r2SCAN molecular dynamics run on rearranged form of amorphous Al2O3 with OH, then modified (OH replaced by Cl: 5.4 per nm²), recoil ejection of AlCl2 from the surface, kick along the outward normal to the group AlCl2 as a whole, which has 2 Al-O bonds to the surface and whose Al lies 1.77 Å below the highest atom, 1.11 nm² cell at 0 K, one trajectory after a recoil of 23.68 eV (remark: a learned potential made the glass) finished: rise of the AlCl2 (at 61.57 fs) = 3.56 Å, rise of the AlCl2 (at 72.07 fs) = 4.05 Å, rise of the AlCl2 (at 82.57 fs) = 4.51 Å, rise of the AlCl2 (at 94.57 fs) = 5.02 Å